Simulation summary

At the r2SCAN level, monoclinic Sn2Au3Pd4 (space group C2/m) shows a C44 of 45.9 GPa, a C55 of 29.8 GPa, a C66 of 51.6 GPa, a C15 of 10.3 GPa, a C25 of -6.2 GPa and a C35 of -10.2 GPa.

At the r2SCAN+rVV10 level, triclinic C7H5ClN4 (space group P-1) shows a n(Cl 3p) per atom summed over filled states of 5.1 and a DOS-weighted average of E − E_VBM over occupied Cl 3p states of -3.17 eV.